{"compound": "Ag₄IrCu intermetallic", "space_group": "#97", "system": "at the lattice parameters of Mg₄IrCu", "method": "LAK", "DOS within ~0.2 eV of EF [states/eV per atom]": 0.376}
{"compound": "Ti₃WAl₂ intermetallic", "space_group": "#123", "method": "r²SCAN+SOC", "DOS within ~0.2 eV of EF [states/eV per atom]": 0.611}
{"compound": "V₂In intermetallic", "space_group": "#139", "method": "PBEsol", "DOS within ~0.2 eV of EF [states/eV per atom]": 0.711, "Fermi-surface average of vF [10⁵ m/s]": 3.448, "Voigt–Reuss–Hill shear modulus [GPa]": 91.11, "Young's modulus (Voigt–Reuss–Hill average) [GPa]": 226.4, "single-crystal elastic constant C11 [GPa]": 249.2, "single-crystal elastic constant C12 [GPa]": 117.3}
{"compound": "InB₃P₂Sb₂", "space_group": "#35", "method": "HSE06", "DOS within ~0.2 eV of EF [states/eV per atom]": 0.344}
{"compound": "cobalt gallium germanide Co₂GaGe", "space_group": "#225", "system": "under biaxial strain of +1.5% in the (001) plane", "method": "WC", "DOS within ~0.2 eV of EF [states/eV per atom]": 0.413, "Fermi-surface average of vF [10⁵ m/s]": 4.517, "spin polarization near the Fermi level [%]": 28.57, "largest local magnetic moment (spin contribution) [Bohr magnetons]": 0.651}
{"compound": "CsCl-type PdLi", "space_group": "Pm-3m", "method": "PBEsol", "DOS within ~0.2 eV of EF [states/eV per atom]": 0.355, "Fermi-surface average of vF [10⁵ m/s]": 7.580}
{"compound": "titanium selenide Ti₂Se", "space_group": "#129", "system": "at the lattice parameters of Zr₂Se", "method": "HSE06", "DOS within ~0.2 eV of EF [states/eV per atom]": 0.253}
{"compound": "In2AlGaSe4", "space_group": "I-42m", "method": "HISS", "DOS within ~0.2 eV of EF [states/eV per atom]": 0.040}